DFT results

## film of LaLuO3 (100) on Ga7Te10 (01-12)
r²SCAN+rVV10 results
work of separation (WoS): 0.734 J/m2
minimum distance across the interface d_min: 1.84 Å
interface dipole barrier: -0.569 eV

## Bi2O2Te (112)/GeS (100) interface
r²SCAN+rVV10 with HSE06 band edges results
valence band step from GeS to Bi2O2Te: 0.349 eV
conduction band step from GeS to Bi2O2Te: -1.14 eV

## TiN (100)/CdZnTe2 (112) [zincblende (110)] contact
r²SCAN+rVV10 with HSE06 band edges results
remark: this method failed a lab check: a barrier's change between two metals on one substrate
n-SBH: 0.773 eV
p-SBH: 0.756 eV

## copper containing dissolved ruthenium at 900 kelvin
DFT (r2SCAN) results
free energy of solute segregation to grain boundaries: -0.182 eV
E_seg,min: -0.251 eV
excess volume per solute atom: 3.06 Å3

## Fm-3m K2O(111) on P63/mmc MoSe2(0001)
r²SCAN+rVV10 results
work of separation (WoS): 0.366 J/m2
minimum distance across the interface d_min: 3.29 Å
interface dipole barrier: -2.31 eV

## film of tetragonal YSi2 (001) on BaNbO3 (100)
r²SCAN+rVV10 results
work of separation (WoS): 2.01 J/m2
minimum distance across the interface d_min: 2.01 Å
interfacial contact potential: 2.12 eV

## vertical ZrS3/TeO2 heterostructure of monolayers
r²SCAN+rVV10 with HSE06 band edges results
remark: this method failed a lab check: barrier for holes
valence band step from ZrS3 to TeO2: 0.0252 eV

## film of SrSn2As2 (0001) on Cu (100), lattice match 2
r²SCAN+rVV10 results
work of separation (WoS): 1.32 J/m2
minimum distance across the interface d_min: 2.51 Å
interfacial contact potential: -0.819 eV

## Mg3P2O8 (011)/tetragonal BaTiO3 (210) interface
r²SCAN+rVV10 with HSE06 band edges results
valence band step from BaTiO3 to Mg3P2O8: -2.48 eV
conduction band step from BaTiO3 to Mg3P2O8: 1.48 eV

## InxGa1−xAs (x = 0.125)/InxGa1−xP (x = 0.3125) interface, (001) orientation, at the in-plane lattice constant of In0.3125Ga0.6875P
HSE06+SOC results
conduction band step from In0.125Ga0.875As to In0.3125Ga0.6875P: 0.400 eV
valence band step from In0.3125Ga0.6875P to In0.125Ga0.875As: 0.597 eV
calculated band gap Eg of In0.125Ga0.875As: 1.14 eV
calculated band gap Eg of In0.3125Ga0.6875P: 2.14 eV

## film of ScRh3 (100) on ThP (100)
r²SCAN+rVV10 results
work of separation (WoS): 3.53 J/m2
minimum distance across the interface d_min: 2.44 Å
interfacial contact potential: 2.13 eV

## GaSb/In0.3125Ga0.6875As0.625Sb0.375 interface, (001) orientation, at the in-plane lattice constant of In0.3125Ga0.6875As0.625Sb0.375
HSE06+SOC results
conduction band step from GaSb to In0.3125Ga0.6875As0.625Sb0.375: -0.662 eV
valence band step from In0.3125Ga0.6875As0.625Sb0.375 to GaSb: 0.407 eV
calculated band gap Eg of GaSb: 0.700 eV
calculated band gap Eg of In0.3125Ga0.6875As0.625Sb0.375: 0.445 eV

## Ta2Se (001)/ZnSe (110) contact
r²SCAN+rVV10 with HSE06 band edges results
remark: this method failed a lab check: a barrier's change between two metals on one substrate
n-SBH: 0.0585 eV
p-SBH: 2.28 eV

## P63/mmc Hf(0001) on P63mc GaN(11-20), fit 4
r²SCAN+rVV10 results
remark: this method failed a lab check: work of separation
work of separation (WoS): 3.25 J/m2

## Ba3La4O9 (R3, rhombohedral)
DFT (r2SCAN) results
calculated lowest direct bandgap: 3.33 eV

## Ta3In (Pm-3n, cubic)
r²SCAN+rVV10 results
magnetic moment: 0.00 μB per atom

## ZnxMg1−xSe (x = 0.75)/HgxMg1−xS (x = 0.3125) interface, (001) orientation, at the in-plane lattice constant of GaAs
HSE06+SOC results
conduction band step from Zn0.75Mg0.25Se to Hg0.3125Mg0.6875S: -0.541 eV
valence band step from Hg0.3125Mg0.6875S to Zn0.75Mg0.25Se: 0.592 eV
calculated band gap Eg of Zn0.75Mg0.25Se: 2.54 eV
calculated band gap Eg of Hg0.3125Mg0.6875S: 2.59 eV

## film of hexagonal Co (0001) on cubic CdS (110)
r²SCAN+rVV10 results
minimum distance across the interface d_min: 2.29 Å
interface dipole barrier: 0.850 eV

## film of ScTe (10-10) on CaMg2Bi2 (0001)
r²SCAN+rVV10 results
remark: this method failed a lab check: work of separation
work of separation (WoS): 0.402 J/m2

## CdP2 (100)/Ag2O3 (010) interface
r²SCAN+rVV10 with HSE06 band edges results
valence band step from Ag2O3 to CdP2: 1.38 eV
conduction band step from Ag2O3 to CdP2: 1.80 eV

## film of Bi2Te3 (0001) on InS (010)
r²SCAN+rVV10 results
work of separation (WoS): 0.270 J/m2
minimum distance across the interface d_min: 3.55 Å
interface dipole barrier: -0.507 eV

## film of As2Se3 (010) on WSe2 (0001)
r²SCAN+rVV10 results
work of separation (WoS): 0.290 J/m2
minimum distance across the interface d_min: 3.33 Å
interface dipole barrier: 0.0397 eV

## P-3m1 Ba3MgNb2O9(01-11) on P42/ncm AuBr(001)
r²SCAN+rVV10 results
work of separation (WoS): 0.392 J/m2
minimum distance across the interface d_min: 2.60 Å
interface dipole barrier: -1.33 eV

## P4/mmm TiAlN2(001) [rock salt (100)] on Pnma BaI2(100)
r²SCAN+rVV10 with HSE06 band edges results
remark: this method failed a lab check: a barrier's change between two metals on one substrate
n-SBH: 0.211 eV
p-SBH: 3.69 eV